First-principles data

Calculations on B on As's site in alpha-As2Te3 (C2/m) (on the 4i site with 6 Te neighbours at a mean 2.88 Å) with r2SCAN+rVV10 (remark: this charge state isn't settled) yield a minimum B–Te interatomic distance in charge state 0 of 2.26 Å and an off-center displacement of B (charge state 0) of 1.09 Å.
Calculations on B$_{\mathrm{i}}$ in Te-I with hybrid DFT (HSE06) (remark: this charge state isn't settled) yield a minimum B–Te interatomic distance in charge state +3 of 2.20 Å, a minimum B–Te interatomic distance in charge state +1 of 2.18 Å, a minimum B–Te interatomic distance in charge state 0 of 2.20 Å and a minimum B–Te interatomic distance in charge state -1 of 2.21 Å.
Calculations on B$_{\mathrm{Te}}$ in rhombohedral Bi$_{2}$Te$_{3}$ (R$\bar{3}$m, no. 166) (6c site, 3 Bi and 2 Te neighbors at an average distance of 3.36 Å) with hybrid DFT (HSE06) yield a minimum B–Te interatomic distance in charge state +3 of 2.27 Å, an off-center displacement of B (charge state +3) of 2.75 Å, a minimum B–Te interatomic distance in charge state -1 of 2.28 Å and an off-center displacement of B (charge state -1) of 2.69 Å.
With DD-RSH-CAM, we obtain for B$_{\mathrm{i}}$ in cubic ZnTe (remark: this charge state isn't settled) a minimum B–Te interatomic distance in charge state +3 of 2.17 Å, a minimum B–Zn interatomic distance in charge state +1 of 1.96 Å, a minimum B–Zn interatomic distance in charge state 0 of 2.09 Å, a minimum B–Zn interatomic distance in charge state -1 of 2.03 Å and a minimum B–Zn interatomic distance in charge state -3 of 2.02 Å.